Calculations on amorphous silicon yttrium calcium oxynitride (Si₀.₇₄Y₀.₁₅Ca₀.₁₁O₀.₇₆₁N₀.₇₀₃) with r2SCAN+rVV10 (remark: a learned potential made the glass; this method failed its lab check; its conductivities tend to be low) yield a Allen-Feldman thermal conductivity (100 K) of 0.408 W/(m K), a Allen-Feldman thermal conductivity (150 K) of 0.599 W/(m K), a Allen-Feldman thermal conductivity (200 K) of 0.739 W/(m K), a Allen-Feldman thermal conductivity (250 K) of 0.841 W/(m K), a Allen-Feldman thermal conductivity (400 K) of 1.02 W/(m K) and a Allen-Feldman thermal conductivity (500 K) of 1.08 W/(m K).
With r2SCAN+rVV10, we obtain for amorphous Te₀.₆₇Si₀.₂In₀.₁₃ (remark: a learned potential made the glass) a density of 4.92 g/cm³.
With r2SCAN+rVV10, we obtain for amorphous Zn₀.₇₇Al₀.₂₃O₁.₁₁ (remark: a learned potential made the glass) a density of 4.886 g/cm³, a Young's modulus of 97.096 GPa, a mean coordination of the cations of 4.186, a mean bond length of 1.939 Å and a formation energy of -1.985 eV/atom.
With r2SCAN with HSE06's shift, we obtain for amorphous boron-carbon-nitrogen-hydrogen (32 at.% B, 15 at.% C, 25 at.% N and 28 at.% H, mass density 1.753 g cm⁻³) (remark: a learned potential made the glass; this method failed a lab check: refractive index) a refractive index at 633 nm of 1.912.